First-principles data

We ran HSE06 hybrid DFT on La<sub>5</sub>Ag (space group P4/mmm, tetragonal) (+3% biaxial strain parallel to (110), zero out-of-plane strain) and found that its density of states within about 0.2 eV of the Fermi level is 1.436 states/eV per atom, its energy relative to the unstrained cell is 11.35 meV/atom and its mean in-plane stress, positive in tension is 1.607 GPa.
When β-MoNi<sub>4</sub> ((001) biaxial strain, ε = +3%) is calculated with AM05, the density of states within about 0.2 eV of the Fermi level is 0.990 states/eV per atom.
When Sr2Ag3Al (space group Cm) (on the lattice of Sr2Zn3Al) is calculated with DFT (PBEsol), the density of states within about 0.2 eV of the Fermi level is 0.598 states/eV per atom, the Drude plasma energy (mean over directions) is 3.281 eV and the resistivity times mean free path, ρλ (mean over directions) is 20.89 10⁻¹⁶ Ω m².
We ran HSE06+D3(BJ) on P (space group P2/m, monoclinic) (+1% strain along the [010] axis, no transverse cell relaxation) and found that its density of states within about 0.2 eV of the Fermi level is 0.002 states/eV per atom, its energy relative to the unstrained cell is 1.280 meV/atom and its uniaxial stress, positive in tension is 2.248 GPa.
We ran rMS-RPBEl on TaPt (space group R-3m, rhombohedral) and found that its density of states within about 0.2 eV of the Fermi level is 0.695 states/eV per atom, its mean Fermi velocity is 5.912 10⁵ m/s and its energy relative to the P4/mmm structure is 329.2 meV/atom.
When ZrPd (space group P4/nmm, tetragonal) is calculated with HSE06 hybrid DFT, the density of states within about 0.2 eV of the Fermi level is 0.530 states/eV per atom, the shear modulus (Hill average) is 53.27 GPa, the Young's modulus (Hill average) is 140.8 GPa, the elastic constant C11 is 174.0 GPa, the elastic constant C12 is 122.1 GPa and the elastic constant C13 is 99.04 GPa.
We ran r2SCAN meta-GGA on W<sub>3</sub>Cu (space group Immm, orthorhombic) and found that its density of states within about 0.2 eV of the Fermi level is 0.647 states/eV per atom, its mean Fermi velocity is 4.045 10⁵ m/s, its Drude plasma energy (mean over directions) is 4.871 eV and its resistivity times mean free path, ρλ (mean over directions) is 10.46 10⁻¹⁶ Ω m².
We ran DFT (PBEsol) on TaCrC (space group P3m1, trigonal) ((11-20) biaxial strain, ε = +1.5%) and found that its density of states within about 0.2 eV of the Fermi level is 0.452 states/eV per atom, its mean Fermi velocity is 3.859 10⁵ m/s, its energy relative to the unstrained cell is 8.895 meV/atom and its mean in-plane stress, positive in tension is 7.907 GPa.
When ScZr<sub>2</sub>Al (space group P4/mmm, tetragonal) is calculated with DFT (PBEsol), the density of states within about 0.2 eV of the Fermi level is 1.188 states/eV per atom, the mean Fermi velocity is 2.398 10⁵ m/s, the shear modulus (Hill average) is 39.39 GPa, the Young's modulus (Hill average) is 102.9 GPa, the elastic constant C11 is 132.8 GPa and the elastic constant C12 is 64.06 GPa.
When MgNbPd<sub>6</sub> (space group P4/mmm, tetragonal) is calculated with DFT (PBEsol), the density of states within about 0.2 eV of the Fermi level is 0.446 states/eV per atom, the shear modulus (Hill average) is 81.48 GPa, the Young's modulus (Hill average) is 212.5 GPa, the elastic constant C11 is 255.3 GPa, the elastic constant C12 is 148.6 GPa and the elastic constant C13 is 144.6 GPa.
We ran r2SCAN meta-GGA on MgPd2Cd3 (space group P6/mmm) (on the lattice of MgPd2Zn3) and found that its density of states within about 0.2 eV of the Fermi level is 0.313 states/eV per atom.
When NaAu (space group Cmcm) is calculated with r2SCAN meta-GGA, the density of states within about 0.2 eV of the Fermi level is 0.239 states/eV per atom and the mean Fermi velocity is 11.00 10⁵ m/s.
We ran DFT (PBEsol) on Au<sub>2</sub>AgZn<sub>4</sub> (space group R-3m, rhombohedral) and found that its density of states within about 0.2 eV of the Fermi level is 0.263 states/eV per atom, its shear modulus (Hill average) is 23.48 GPa, its Young's modulus (Hill average) is 65.83 GPa, its elastic constant C11 is 165.4 GPa, its elastic constant C12 is 110.3 GPa and its elastic constant C13 is 79.23 GPa.
When La2NiAs2 (space group I4/mmm) is calculated with DFT (PBEsol), the density of states within about 0.2 eV of the Fermi level is 0.333 states/eV per atom, the elastic constant C11 is 121.0 GPa, the elastic constant C12 is 67.38 GPa, the elastic constant C13 is -0.63 GPa, the elastic constant C33 is 138.0 GPa and the elastic constant C44 is -14.43 GPa.
When ZrNbAl4 (space group F-43m) is calculated with DFT (PBEsol), the density of states within about 0.2 eV of the Fermi level is 0.394 states/eV per atom, the shear modulus (Hill average) is 96.00 GPa, the Young's modulus (Hill average) is 232.2 GPa, the elastic constant C11 is 269.7 GPa, the elastic constant C12 is 64.96 GPa and the elastic constant C44 is 91.95 GPa.
When TaNb2S2Se4 (space group P3m1) (on the lattice of TaPt2S2Se4) is calculated with r2SCAN+rVV10, the density of states within about 0.2 eV of the Fermi level is 0.755 states/eV per atom.
We ran optB88-vdW on Zn<sub>2</sub>SeS (space group R3m, rhombohedral) and found that its density of states within about 0.2 eV of the Fermi level is 0.130 states/eV per atom.
We ran DFT-LDA on Ag<sub>2</sub>CuAl (space group Imm2, orthorhombic) (at the lattice parameters of Ag<sub>2</sub>CuIn) and found that its density of states within about 0.2 eV of the Fermi level is 0.317 states/eV per atom and its mean Fermi velocity is 11.09 10⁵ m/s.
We ran DFT (PBEsol) on Ti2FeH2 (space group I4/mmm) and found that its density of states within about 0.2 eV of the Fermi level is 0.281 states/eV per atom.
When WN (space group Pm-3m, cubic) ((001) biaxial strain, ε = +1%) is calculated with DFT-LDA, the density of states within about 0.2 eV of the Fermi level is 0.301 states/eV per atom, the energy relative to the unstrained cell is 6.670 meV/atom and the mean in-plane stress, positive in tension is 9.586 GPa.
We ran AM05 on ZrCuAuZn (space group F-43m, cubic) and found that its density of states within about 0.2 eV of the Fermi level is 0.359 states/eV per atom and its mean Fermi velocity is 5.220 10⁵ m/s.
We ran DFT-LDA on AgSn<sub>2</sub>Te<sub>3</sub> (space group Immm, orthorhombic) (uniaxial strain ∥ [010]: +1%) and found that its density of states within about 0.2 eV of the Fermi level is 0.367 states/eV per atom, its energy relative to the unstrained cell is 1.039 meV/atom and its uniaxial stress, positive in tension is 1.131 GPa.
When Hf<sub>2</sub>Ti<sub>2</sub>CN<sub>3</sub> (space group Pmmm, orthorhombic) (at the lattice parameters of Hf<sub>2</sub>Zr<sub>2</sub>CN<sub>3</sub>) is calculated with DFT (PBEsol), the density of states within about 0.2 eV of the Fermi level is 0.381 states/eV per atom.
When TiSnSe<sub>4</sub> (space group C2/m, monoclinic) ((100) biaxial strain, ε = +2.4%) is calculated with r2SCAN+D3(BJ), the density of states within about 0.2 eV of the Fermi level is 0.241 states/eV per atom, the energy relative to the unstrained cell is 8.451 meV/atom and the mean in-plane stress, positive in tension is 2.469 GPa.